DFT results

Al$_6$InN$_7$ in R3m, #160 by PBEsol → volume 11 Å³/atom
LiNa2AgI4 in I-42m by MS-B86bl → mean electron mass 0.38 m_e